First-principles data

tetragonal CaAgIn5 in No. 123 | DFT (PBEsol) | B0 50 GPa